crystal	symmetry	system	method	result
diamond (carbon)	-	B-S pair (BC–SC), charge 0, spin 1/2, about Cs symmetry, nucleus: C with 3 C at 1.51 to 1.54 Å and 1 S at 1.76 Å, 1.76 Å from the atom with the most spin	HSE06 hybrid DFT	isotropic ¹³C hyperfine coupling constant 115 MHz; dipolar ¹³C hyperfine coupling constant T (A∥ = a_iso + 2T) 6.40 MHz; Voronoi spin population of the atom 0.061 electrons; s contribution to the site's PAW-sphere spin magnetisation 0.015 electrons; l = 1 component of the spin population in the atom's PAW sphere 0.032 electrons
3C-silicon carbide	F4̄3m	Ru substituting for Si (RuSi), 3C polytype, charge +1, spin 1/2, about D2d symmetry, nucleus: C with 4 Si at 1.88 to 1.89 Å, 3.63 Å from the atom with the most spin, mean of 4 alike	HSE06 hybrid DFT	isotropic ¹³C hyperfine coupling constant 2.21 MHz; dipolar ¹³C hyperfine coupling constant T (A∥ = a_iso + 2T) 0.81 MHz; Voronoi spin population of the atom 0.004 electrons; l = 1 component of the spin population in the atom's PAW sphere 0.003 electrons